DFT-PBE predicts that MnPt6Ni5 in P4/mmm (+1% biaxial strain in the (001) plane) (remark: doubtful) has an E_strain of 1.629 meV atom⁻¹.

r2SCAN+rVV10 predicts that MoSeTe in R3m has an electron band mass of 0.60 m0.

SevenNet-l3i5+D3(BJ) (machine-learned potential) predicts that MgCdZn3O5 in R3m has a volume of 12.9 Å^3/atom.

DFT-PBEsol predicts that Ruddlesden-Popper Sr2ZrO4 (+1% uniaxial strain along [110]) has a computed direct gap Eg,dir of 3.241 eV.

r2SCAN+D3(BJ) predicts that VOCl in Pmmn (+1.5% biaxial strain in the (001) plane) has a total magnetic moment per atom of 0.67 μ_B/atom.

HSE03 predicts that PbSe in Cmcm has a computed band gap of 1.13 eV. As measured, PbSe (NaCl type, Fm-3m) has a band gap of 0.26 eV (at L).

DFT-PBE gives KGdIr2S6 in P4/mmm (at 1 GPa) a dilatation ΔV/V of -1.072 %.

PBE+D3(BJ) predicts that CsZn2Al2 in I4/mmm has a formation energy per atom of 0.28 eV/atom.

DFT-PBE gives MnFePt2Ni4 in C2/m a total magnetic moment per atom of 1.22 μ_B/atom.

DFT-PBEsol gives Mg3Zn5S7Se in P3m1 a formation energy per atom of -1.01 eV/atom.

DFT-PBE predicts that body-centered cubic Na has an a of 4.201 Å, a density of 1.030 g/cm3 and an average nearest-neighbor distance ⟨dNN⟩ of 3.638 Å. Measurements on it find a = 4.28 Å and a density of 0.97 g/cm³ (bcc).

DFT-PBE predicts that In4P2AsSb in Amm2 has a bulk modulus K of 49 GPa.

TPSS gives WTi2SnS8 in C2/m (remark: doubtful: it includes the strain energy of another functional's geometry) a formation energy per atom of -0.85 eV/atom.

DFT-PBEsol gives ordered MgS0.5Se0.5 in P4/mmm (+0.75% uniaxial strain along [110]) a lowest zone-centre optic mode frequency (negative when imaginary) of 88.62 cm^-1.

HSE06@PBE gives glaserite-type K3NaSe2O8 in P-3m1 (+3% uniaxial strain along [1-100], other dimensions held) a computed direct gap Eg,dir of 5.902 eV.

DFT-PBEsol gives δ-WN (remark: without LO-TO splitting) a highest-frequency Γ mode without LO–TO splitting of 483 cm^-1.